Compound	Space group	System	Functional	Remark	Result	measured
t-phase (P42/nmc) ZrO$_{2}$ with Ca dopants on 3.12% of cation sites and both compensating (1.56%) and uncompensated (1.56%) vacancies on the O sublattice	-	stress-free, one quasi-random Zr31CaO62 cell	HSE06	not checked against measurements	calculated E$_{g}$ (counting any defect levels) 2.19 eV	-
Y-doped wurtzite GaN with Y on 8.33% of cation sites	-	(0001) film at -2% biaxial strain, one quasi-random Ga44Y4N48 cell	r2SCAN	the same calculation in HSE06 missed its lab check	calculated E$_{g}$ (counting any defect levels) 2.45 eV	-
w-Zn$_{0.67}$Mg$_{0.33}$O with 2.08% Ce and 2.08% compensating vacancies on the cation sublattice	-	stress-free, one quasi-random Zn30Mg16CeO48 cell	HSE06	this method missed its lab check	calculated E$_{g}$ (counting any defect levels) 3.10 eV	-
GaN with 8.33% cation-site Gd doping in the layered-hexagonal (h-BN-type) phase, layers held planar	-	clamped to the wurtzite phase's (0001) plane at 0% biaxial strain, one quasi-random Ga44Gd4N48 cell	HSE06 on r2SCAN+rVV10 geometries	this method missed its lab check; 4f levels left out	calculated E$_{g}$ (counting any defect levels) 3.04 eV	-
tetragonal (P42/nmc) HfO2 with Ti on 6.25% of the cation sites	-	clamped to the polar phase's (111) plane at -2% biaxial strain, in its own lowest orientation, one quasi-random Hf30Ti2O64 cell	LDA	not checked against measurements; the tetragonal cell is distorted, and is tetragonal only on average	calculated E$_{g}$ (counting any defect levels) 3.30 eV	-
polar Pca2₁ phase of HfO$_{2}$ with 6.25 cat.% Gd and F on 3.12% of anion sites	-	stress-free, one quasi-random Hf30Gd2O62F2 cell	r2SCAN+rVV10	not checked against measurements; 4f levels left out	calculated E$_{g}$ (counting any defect levels) 4.92 eV	-
charge-compensated Y/Sc co-doped polar orthorhombic Hf$_{0.5}$Zr$_{0.5}$O$_{2}$ (Pca2_1) with Y on 3.12% and Sc on 3.12% of cation sites and vacancies on 1.56% of O sites	-	stress-free, one quasi-random Hf15Zr15YScO63 cell	r2SCAN+rVV10	not checked against measurements	calculated E$_{g}$ (counting any defect levels) 3.88 eV	-
antipolar orthorhombic (Pbca) Hf$_{0.5}$Zr$_{0.5}$O$_{2}$ doped with 6.25 cat.% Ge	-	clamped to the polar phase's (111) plane at +2% biaxial strain, in its own lowest orientation, one quasi-random Hf15Zr15Ge2O64 cell	r2SCAN	not checked against measurements	calculated E$_{g}$ (counting any defect levels) 3.89 eV	-
Ca-doped wurtzite ZnO with Ca on 25% of cation sites	-	(0001) film at +1% biaxial strain, one quasi-random Zn36Ca12O48 cell	PBEsol	the same calculation in HSE06 missed its lab check	calculated E$_{g}$ (counting any defect levels) 1.40 eV	-
tetragonal (P42/nmc) ZrO2 with La on 12.5% of the cation sites and compensating vacancies on 3.12% of the O sites	-	clamped to the polar phase's (111) plane at +2% biaxial strain, in its own lowest orientation, one quasi-random Zr28La4O62 cell	HSE06 on r2SCAN+rVV10 geometries	not checked against measurements; the tetragonal cell is distorted, and is tetragonal only on average	calculated E$_{g}$ (counting any defect levels) 5.49 eV	-
Pca2₁ HfO$_{2}$ with Si on 6.25% of cation sites, the dopants filling neighbouring cation planes one after another along b	-	stress-free, Hf30Si2O64 cell	HSE06 on r2SCAN+rVV10 geometries	not checked against measurements	calculated E$_{g}$ (counting any defect levels) 6.12 eV	-
ZnO with 33.3% cation-site Cd doping in the layered-hexagonal (h-BN-type) phase, layers held planar	-	stress-free, one quasi-random Zn32Cd16O48 cell	LDA	the same calculation in HSE06 missed its lab check	calculated E$_{g}$ (counting any defect levels) 0.39 eV	-
Gd-doped wurtzite Al$_{0.83}$Sc$_{0.17}$N with Gd on 16.7% of cation sites	-	stress-free, one quasi-random Al32Sc8Gd8N48 cell	r2SCAN	the same calculation in HSE06 missed its lab check; 4f levels left out	calculated E$_{g}$ (counting any defect levels) 3.35 eV	-
polar Pca2₁ Hf$_{0.5}$Zr$_{0.5}$O$_{2}$ containing La on 6.25% of cation sites together with compensating O-site vacancies on 1.56% of O sites	-	(111) film at +2% biaxial strain, one quasi-random Hf15Zr15La2O63 cell, uniform polarization reversal with oxygen crossing the cation planes, through Pbcm	HSE06 on r2SCAN+rVV10 geometries	-	calculated E$_{g}$ (at the transition state) 5.10 eV	-
polar Pca2₁ HfO$_{2}$ containing Ca on 3.12% of cation sites together with compensating O-site vacancies on 1.56% of O sites	-	clamped to the polar phase's (001) plane at -1% biaxial strain, in its own lowest orientation, one quasi-random Hf31CaO63 cell	r2SCAN	not checked against measurements	calculated E$_{g}$ (counting any defect levels) 4.15 eV	-
polar Pca2₁ ZrO$_{2}$ containing La on 6.25% of cation sites together with compensating O-site vacancies on 1.56% of O sites	-	(111) film at -1% biaxial strain, one quasi-random Zr30La2O63 cell	r2SCAN+rVV10	not checked against measurements	calculated E$_{g}$ (counting any defect levels) 3.84 eV	-
P21/c HfO$_{2}$ containing clusters of neighboring substitutional Si atoms at an overall cation fraction of 12.5%	-	stress-free, Hf28Si4O64 cell	HSE06 on r2SCAN+rVV10 geometries	not checked against measurements; the monoclinic phase is strongly distorted	calculated E$_{g}$ (counting any defect levels) 5.45 eV	-
Zn-Hf co-doped wurtzite AlN with 4.17% Zn and 4.17% Hf on the cation sites	-	stress-free, one quasi-random Al44Zn2Hf2N48 cell	HSE06 on r2SCAN+rVV10 geometries	this method missed its lab check	calculated E$_{g}$ (counting any defect levels) 5.00 eV	-
Pca2₁ HfO$_{2}$ with Ga on 12.5% and Nb on 12.5% of the cation sites	-	stress-free, one quasi-random Hf24Ga4Nb4O64 cell	PBEsol	not checked against measurements	calculated E$_{g}$ (counting any defect levels) 3.00 eV	-
tetragonal BaZrO$_{3}$	I4/mcm	-	HSE06 on r2SCAN+rVV10 geometries	its symmetry isn't settled	calculated E$_{g}$ 4.75 eV	BaZrO3 (cubic perovskite, Pm-3m): band gap = 5.3 eV
layer-ordered wurtzite AlN with Sc on 16.7% of cation sites, filling one basal plane after the next adjacent one	-	stress-free, Al40Sc8N48 cell, lowest unconstrained path found for polarization reversal in 48 formula units	HSE06 on r2SCAN+rVV10 geometries	-	calculated E$_{g}$ (at the transition state) 4.55 eV	-
6-monolayer-thick WSe$_{2}$ film with AbA/BcB/CaC/AbA/BcB/CaC stacking order	-	sites lettered from the bottom, anions in capitals	HSE06 on r2SCAN+rVV10 geometries	not checked against measurements	calculated E$_{g}$ 1.56 eV	-
polar Pca2₁ Hf$_{0.5}$Zr$_{0.5}$O$_{2}$ containing Al on 12.5% of cation sites together with compensating O-site vacancies on 3.12% of O sites	-	(111) film at 0% biaxial strain, one quasi-random Hf14Zr14Al4O62 cell	r2SCAN+rVV10	not checked against measurements; the polar phase is strongly distorted; a more distorted form of the stress-free polar phase is lower	calculated E$_{g}$ (counting any defect levels) 3.83 eV	-
1L-MoSe$_{2}$ on polar 1L-Ga$_{2}$Se$_{3}$ (α-In$_{2}$Se$_{3}$ type)	-	2×2 on √3×√3 cells, rotated by 30°, the polar layer strained to fit, the polar layer's dipole away from MoSe2, which lies on its sixfold side	HSE06 on r2SCAN+rVV10 geometries	not checked against measurements	calculated E$_{g}$ 0.91 eV	-